Within r²SCAN, the (21-30) surface of La5Ru19P12 (space group P-62m) (ending in LaRu over LaP) is found to have a work function of 3.16 eV.
the AlB2-type zirconium diboride(0001) surface (space group P6/mmm, #191) (terminated by 2 B, with Zr beneath) was studied in r²SCAN, where its work function equals 6.12 eV. Experiment gives the (0001) surface of ZrB2 (P6/mmm) a work function of 4.58 eV (single crystal, (0001) face).
the Nb3Sb(100) surface (space group Pm-3n, #223) (Nb2Sb-terminated, with Nb beneath) was studied in r²SCAN, where its work function equals 3.96 eV.
Within r²SCAN, the (112) surface of SrRh2F11 (space group I4/mcm) (ending in F over 2 F, 2 F and Rh) is found to have a work function of 7.97 eV.
the ZrFe4Al8(110) surface (space group I4/mmm, #139) (terminated by 2 Al, with 2 Al and ZrFe2 beneath) was studied in r²SCAN, where its work function equals 4.49 eV.
Within r²SCAN, the (001) surface of La2MnPt3Si4 (space group P-4m2) (ending in half a plane of La over Pt, 2 Si, Pt, La and Si) is found to have a work function of 1.89 eV.
the WBe12(110) surface (space group I4/mmm, #139) (terminated by half a plane of Be, with 2 Be and 2 Be beneath) was studied in r²SCAN, where its work function equals 4.87 eV.
Within r²SCAN, the cubic Laves phase yttrium dialuminide(110) surface (terminated by half a plane of Al, with YAl beneath) is found to have a work function of 3.94 eV.
the ScPtBi(111) surface (space group F-43m, #216) (Bi-terminated, with Pt beneath) was studied in r²SCAN, where its work function equals 4.66 eV.
the HoCuAl(0001) surface (space group P-62m, #189) (Ho3Cu-terminated, with Cu2Al3 beneath) was studied in r²SCAN, where its work function equals 3.23 eV.
the La6NiGa2(11-20) surface (space group P-62m, #189) (La-terminated, with NiGa2 beneath) was studied in r²SCAN, where its work function equals 2.84 eV.
Within r²SCAN, the CaAu2Ge2(101) surface (space group I4/mmm, #139) (terminated by half a plane of Ca, with Au beneath) is found to have a work function of 3.53 eV.
the Sc4PdAg3(100) surface (space group P4/mmm, #123) (terminated by PdAg (out of PdAg3), with 4 Sc beneath) was studied in r²SCAN, where its work function equals 3.88 eV.
Within r²SCAN, the NiPdAs(0001) surface (space group P-62m, #189) (Ni3As2-terminated, with Pd3As beneath) is found to have a work function of 5.08 eV.
Within r²SCAN, the thiospinel CoRh2S4(311) surface (space group Fd-3m, #227) (Rh-terminated, with 3 S beneath) is found to have a work function of 5.04 eV.
The (101) surface of CaMn4Al8 (space group I4/mmm) (ending in CaMn2Al2 over Al) was studied in r²SCAN, where its work function equals 3.73 eV.
Within r²SCAN, the GdAgSi(11-21) surface (space group P-62m, #189) (terminated by 2 Si, with 2 Gd beneath) is found to have a work function of 3.92 eV.
The (10-11) surface of Hf2GaN (space group R-3m) (ending in half a plane of N over Hf) was studied in r²SCAN, where its work function equals 4.16 eV.
Within r²SCAN, the (100) surface of ScNi2In (space group Fm-3m) (ending in half a plane of Ni over ScIn) is found to have a work function of 4.21 eV.
Within r²SCAN, the Ti2Ru3As2(10-11) surface (space group R3m, #160) (As-terminated, with Ru, Ti, Ru, As and Ru beneath) is found to have a work function of 4.38 eV.
The (101) surface of Ca5Ga3 (space group I4/mcm) (ending in half a plane of Ca over Ga, Ca, Ga, Ca and Ca) was studied in r²SCAN, where its work function equals 3.06 eV.
the MnNb3S6(10-11) surface (space group P6322, #182) (S-terminated, with Nb, S, S, Nb, S, S, Nb, S and Mn beneath) was studied in r²SCAN, where its work function equals 4.57 eV.
the LaB2C2(100) surface (space group P4/mbm, #127) (B-terminated, with C beneath) was studied in r²SCAN, where its work function equals 5.72 eV.
Within r²SCAN, the Ba5Al5Sn(0001) surface (space group P-6m2, #187) (terminated by half a plane of Ba, with BaSn beneath) is found to have a work function of 2.10 eV.
The (100) surface of Sc3Zr2Co2 (space group C2/m) (ending in Sc over Zr) was studied in r²SCAN, where its work function equals 3.60 eV.
the MnSn(10-11) surface (space group P6/mmm, #191) (terminated by 2 Mn, with Sn beneath) was studied in r²SCAN, where its work function equals 3.79 eV.
the Y3Cu4Sn4(001) surface (space group Immm, #71) (terminated by half a plane of Y, with 2 Cu beneath) was studied in r²SCAN, where its work function equals 3.41 eV.
Within r²SCAN, the NiPtIrO6(10-12) surface (space group P-31c, #163) (terminated by 2 O, with 2 O and PtIr beneath) is found to have a work function of 6.15 eV.
the GdNi3(10-11) surface (space group R-3m, #166) (Ni-terminated, with Gd beneath) was studied in r²SCAN, where its work function equals 3.35 eV.
the Y11In6Ge4(001) surface (space group I4/mmm, #139) (terminated by half a plane of Ge, with 4 Y beneath) was studied in r²SCAN, where its work function equals 3.78 eV.
the BaCu2Si(10-11) surface (space group R-3m, #166) (Si-terminated, with Cu beneath) was studied in r²SCAN, where its work function equals 3.74 eV.
the NbMn2 Laves phase(10-11) surface (terminated by 2 Mn, with Mn beneath) was studied in r²SCAN, where its work function equals 4.37 eV.